Calculated properties

AcBr3 (P63/m), temperature: 300 | Boltzmann equation in PET-MAD (on a structure that the potential relaxed and DFT didn't) | directionally averaged lattice contribution to the thermal conductivity at 300 K (MLFF + BTE) 1.00 W/(m K) | largest eigenvalue of the κ<sub>l</sub> tensor at 300 K (MLIP + BTE) 1.50 W/(m K) | MLIP-BTE phonon thermal conductivity at 300 K, minimised over all directions 0.70 W/(m K) | κ<sub>L</sub> anisotropy (max/min) at 300 K from the phonon BTE with an ML potential 2.04 | directionally averaged lattice thermal conductivity κ<sub>L</sub> of the isotopically pure crystal at 300 K from the phonon BTE with an ML potential 1.00 W/(m K) | mean relative phonon linewidth at 300 K (BTE, machine-learning potential) 3.7 %
NaLi<sub>2</sub>YSb<sub>2</sub> (P-3m1, no. 164) | HSE06 | theoretical smallest direct gap 1.30 eV | theoretical E<sub>g</sub> (with SOC) 0.20 eV | ρ<sub>calc</sub> 4.51 g/cm3 | E<sub>hull</sub> (compound itself excluded from the hull) 2 meV atom⁻¹
TlMnCl<sub>3</sub> (Pnma, no. 62) | a study of an altermagnet's splitting in HSE06 (with r²SCAN+U's k-mesh correction) | average altermagnetic splitting ⟨ΔE⟩ from HSE06 0.014 eV
YTaOs (P4/nmm, no. 129) | PBE | heat of formation -0.23 eV/atom
Ce3AcTe2F8 (P3m1) | r²SCAN+U (remark: the magnetic order is undecided) | largest local moment 0.95 μB | magnetization 0.14 T | ferromagnetic stabilization energy relative to the lowest competing magnetic order 0.0 meV per magnetic atom
Bi<sub>2</sub>MnSe<sub>4</sub> (C2/m, no. 12) | r²SCAN+rVV10 | ρ<sub>calc</sub> 7.09 g/cm3 | E<sub>hull</sub> (compound itself excluded from the hull) 1 meV atom⁻¹ | cohesive energy 3.34 eV/atom
RbBi2F7 (C2/m) | HSE06 | theoretical smallest direct gap 6.61 eV
GeF2 (P41212) | PBE | heat of formation -2.09 eV/atom [experimental value: GeF2 (P212121): formation enthalpy -157.35 kcal/mol (298 K)]